First-principles data

* Y₃MnGaS₇ [P6₃, #173], (112̄0) face, Y termination above YS₂, from the bulk band edges: r2SCAN electron affinity 2.32 eV
* 4H-SiC, (N(C) + V(Si)) complex: HSE06 (remark: N_C–v_Si can rearrange into a lower defect) transition level above valence band (-2/-3) 2.70 eV, transition level below conduction band (-2/-3) 0.44 eV
* AgCuIn₂Te₂Se₂ [C2, #5], (110) face, Ag termination above Se, from the bulk band edges: HSE06 ionization potential 5.40 eV
* SrPt₄Ag [F4̄3m, #216], (100) face, 2 Pt termination above Sr and, on the other side, Ag termination above 2 Pt: r2SCAN mean surface energy 1.45 J/m², mean tensile surface stress averaged over directions 1.1 N/m
* fluorite CaF₂, (O(F) + Fᵢ) complex: r2SCAN (remark: O_F–F_i(+2) has rearranged away from the named sites; the host may rearrange around O_F(+2)) binding energy (positive if they attract) (O_F(+2) + F_i(0) → O_F–F_i(+2)) 1.19 eV
* AuAsO4 [C2/c], Cl on O's site, site 8f at 0.02 0.23 0.07, in equilibrium with the phases into which the crystal would decompose: r²SCAN with HSE06 band edges (remark: further charges may be stable) formation energy with Fermi level at valence band top (charge +1) 0.36 eV, formation energy with Fermi level at valence band top (charge 0) 2.59 eV, formation energy with Fermi level at valence band top (charge -1) 5.83 eV
* Nb₂Se₃ [P2₁/m, #11], point defect V(Se)⁰, site 2e at 0.73 0.25 0.01, Se-rich: r2SCAN formation energy 3.18 eV
* Li₂Mg₂P₃O₉N [P2₁3, #198], point defect C(O), site 12b at -0.01 0.63 0.1: HSE06 transition level above valence band (+2/+1) 2.43 eV, transition level below conduction band (+2/+1) 5.03 eV, transition level above valence band (+1/0) 3.16 eV, transition level below conduction band (+1/0) 4.30 eV, transition level above valence band (0/-1) 4.31 eV, transition level below conduction band (0/-1) 3.14 eV
* BaSrSnSe₄ [Ama2, #40], (010) face, half a layer of Ba termination above Se, from the bulk band edges: r²SCAN+rVV10 electron affinity 2.18 eV
* ZnBe₂Se₃ [Cc, #9], point defect Zn(Se), site 4a at 0.1 0.42 0.37: HSE06 (remark: further charges may be stable) transition level above valence band (-1/-2) 3.41 eV, transition level below conduction band (-1/-2) 0.12 eV
* CdGeAsP [Cc, #9], point defect Ni(Ge): r²SCAN with HSE06 band edges emission width at 300 K (hole capture at charge -2) 0.20 eV
* alpha-Bi₂Se₃, (0001) face, Se termination above Bi: r²SCAN+rVV10 outer atoms move out from slab middle (Se) -0.01 Å
* Zr6MnSe2 [P-62m], (10-10) surface, ending in Zr over Se, Zr and Zr2Mn: r2SCAN tensile surface stress averaged over directions 0.7 N/m
* Sr₃Al₂Si₂ [Immm, #71], (001) face, Sr termination above Si: r2SCAN surface energy 0.45 J/m²
* LaNi2Si2 [I4/mmm], (101) surface, ending in half a plane of La over Ni: r2SCAN outer atoms move out from slab middle (La) -0.16 Å
* Y₃Ga₅O₁₂ [Ia3̄d, #230], point defect V(Ga), site 24d at 0.38 0 0.25, in the growth that favours it most: r²SCAN with HSE06 band edges formation energy with Fermi level at valence band top (charge +3) 0.31 eV, formation energy with Fermi level at valence band top (charge +2) 1.45 eV, formation energy with Fermi level at valence band top (charge +1) 2.95 eV, formation energy with Fermi level at valence band top (charge -2) 9.34 eV, formation energy with Fermi level at valence band top (charge -3) 12.04 eV
* C₉H₄MnN₂O₄ [P2₁/c, #14], (102̄) face, OH termination above H: r²SCAN+rVV10 moment within spheres of topmost atoms (Mn) 4.07 μB
* PtSnTe [P2₁3, #198], (210) face, Te termination above Pt, from the bulk band edges: HSE06 electron affinity 4.72 eV
* Zn₂Sn₂As₃P [C2, #5], (100) face, half a layer of As termination above ZnSn: r²SCAN+rVV10 surface energy 0.88 J/m²
* Sr₂ScSbO₆ [P2₁/c, #14], point defect Tm(Sr): HSE06 (remark: 4f levels left out) transition level above valence band (+1/-1) 4.57 eV, transition level below conduction band (+1/-1) 1.13 eV
* Cd₃TeSe₂ [Fdd2, #43], (001) face, half a layer of Cd termination above TeSe₂, from the bulk band edges: r²SCAN+rVV10 ionization potential 5.51 eV
* PdH [Fm3̄m, #225], (100) face, PdH termination above PdH: r2SCAN work function 4.80 eV
* beta-Si₃N₄, (C(Si) + C(Si)) complex: HSE06 (remark: shallow levels aren't counted) highest stable charge 1 e
* scheelite HfGeO₄, point defect V(Hf)⁰, Hf-rich: r2SCAN formation energy 18.01 eV
* xenotime-type ScAsO₄, point defect Cl(O): r²SCAN with HSE06 band edges zero phonon line (hole capture at charge -1) 3.12 eV, relaxation energy (hole capture at charge -1) 1.23 eV, mean phonon energy (hole capture at charge -1) 60 meV, lower bound on the Huang Rhys factor (hole capture at charge -1) 20.6, classical barrier to nonradiative capture (hole capture at charge -1) 0.72 eV, emission peak if radiative (hole capture at charge -1) 1.89 eV
* cubic ZnTe, (Al(Zn) + Cl(Te)) complex: HSE06 (remark: Al_Zn–Cl_Te can rearrange into a lower defect) binding energy (positive if they attract) (Fermi level at the valence band's top) -0.23 eV, binding energy (positive if they attract) (Fermi level at mid-gap) -0.23 eV
* TmRhSn [P6̄2m, #189], (112̄0) face, 2 Sn termination above 3 Rh and, on the other side, Sn termination above 2 Tm: r2SCAN mean surface energy 1.50 J/m², mean tensile surface stress averaged over directions 1.6 N/m
* K₂SbF₅ [Cmcm, #63], (001) face, 2 F termination above K₂SbF: r2SCAN outer atoms move out from slab middle (F) -0.34 Å
* Ba₂BiInSe₅ [Cmc2₁, #36], (100) face, Ba₂BiInSe₅ termination above Ba₂BiInSe₅, from the bulk band edges: r²SCAN+rVV10 ionization potential 4.96 eV
* Ba₂CaAg₂ [P4/mbm, #127], point defect V(Ag)⁰, Ag-rich: r2SCAN unrelaxed formation energy 0.77 eV, change of net moment 0.0 μB
* GaAl₂N₃ [Cc, #9], point defect V(Ga), in the growth that favours it most: r²SCAN with HSE06 band edges formation energy with Fermi level in mid gap 7.29 eV
* o-HfO₂ [Pca2₁, #29], (Al(Hf) + Ta(Hf)) complex: PBE0 (remark: some electrons of Al_Hf–Ta_Hf(-3) may be the host's own; some electrons of Al_Hf–Ta_Hf(-4) may be the host's own; Al_Hf–Ta_Hf(-4) may not be converged) transition level above valence band (-3/-4) 5.76 eV